{"formula": "InAl3N2P2", "sg": "P3m1", "case": "(11-20) surface, 5.3 Å film", "xc": "HSEsol", "remark": "doubtful: it includes the strain energy of another functional's geometry", "surface energy per unit area [J m-2]": 0.56}
{"formula": "Mg2ZrO4", "sg": "C2/m", "case": "(010) surface, 5.0 Å film", "xc": "MACE-MPA-0 (machine-learned potential)", "surface energy per unit area [J m-2]": 1.40}
{"formula": "FeIr5(010) surface", "sg": "Cm", "case": "8.1 Å thick", "xc": "HSE12s", "remark": "doubtful: it includes the strain energy of another functional's geometry", "surface energy per unit area [J m-2]": 2.95}
{"formula": "CsRb2MgBr5(100) surface", "sg": "Immm", "case": "7.9 Å thick", "xc": "LDA", "remark": "doubtful: it includes the strain energy of another functional's geometry", "surface energy per unit area [J m-2]": 0.24}
{"formula": "Zr2Nb2CN3", "sg": "R3m", "case": "(11-20) surface, 7.9 Å film", "xc": "r2SCAN+D3(BJ)-ATM", "surface energy per unit area [J m-2]": 3.00}
{"formula": "Cs4KAu5", "sg": "P4/mmm", "case": "(110) surface, 11.7 Å film", "xc": "WC", "surface energy per unit area [J m-2]": 0.23}
{"formula": "AgGa2Al3(010) surface", "sg": "C2/m", "case": "13.0 Å thick", "xc": "mBEEF", "remark": "doubtful: it includes the strain energy of another functional's geometry", "surface energy per unit area [J m-2]": 0.78}
{"formula": "Y5PdIn4(101) surface", "sg": "P4/mmm", "case": "10.3 Å thick", "xc": "HSE06", "remark": "doubtful: it includes the strain energy of another functional's geometry", "surface energy per unit area [J m-2]": 1.17}
{"formula": "LaSc2In3", "sg": "P4/mmm", "case": "(101) surface, 10.3 Å film", "xc": "LDA", "remark": "doubtful: it includes the strain energy of another functional's geometry", "surface energy per unit area [J m-2]": 1.25}
{"formula": "CrIrAl2(110) surface", "sg": "Fm-3m", "case": "4.2 Å thick", "xc": "LDA", "remark": "doubtful: it includes the strain energy of another functional's geometry", "surface energy per unit area [J m-2]": 2.36}
{"formula": "Mg3PtPd(001) surface", "sg": "Cmcm", "case": "9.1 Å thick", "xc": "PET-MAD-S 1.6 (machine-learned potential)", "surface energy per unit area [J m-2]": 1.14}
{"formula": "HfAu5(100) surface", "sg": "C2/m", "case": "13.2 Å thick", "xc": "BEEF-vdW", "remark": "doubtful: it includes the strain energy of another functional's geometry", "surface energy per unit area [J m-2]": 0.93}
{"formula": "Pb3S2Se(010) surface", "sg": "P21/m", "case": "12.0 Å thick", "xc": "GAM", "remark": "doubtful: it includes the strain energy of another functional's geometry", "surface energy per unit area [J m-2]": 0.11}
{"formula": "WCo(10-10) surface", "sg": "P63/mmc", "case": "8.3 Å thick", "xc": "r2SCAN", "surface energy per unit area [J m-2]": 3.36}
{"formula": "Pt2Pd7(10-10) surface", "sg": "P-62m", "case": "19.7 Å thick", "xc": "EAM (force field)", "surface energy per unit area [J m-2]": 1.90}
{"formula": "CsAlSe2", "sg": "Ama2", "case": "(110) surface, 11.0 Å film", "xc": "PET-MAD-S 1.6+D3(BJ) (machine-learned potential)", "surface energy per unit area [J m-2]": 0.52}